Computed values

With PET-OMAD-S (machine-learned potential), we obtain for TiAu4 (I4/m) (+1.6% biaxial strain in the (110) plane) (remark: without LO-TO splitting) a highest optical phonon frequency at Γ of 200 1/cm. With r2SCAN, we obtain for Y6AlGaN2 (Fm-3m) (+6.75% shear strain between [110] and [001]) a softest optical mode frequency at q = 0 (negative if unstable) of 39.42 1/cm. Calculations on In2Ga2NAs3 (Cm) with r2SCAN yield a cell volume per atom of 21.9 Å^3/atom. Calculations on Ta7W (Cmmm) with SevenNet-l3i5 (machine-learned potential) (remark: without LO-TO splitting) yield a highest optical phonon frequency at Γ of 159 1/cm.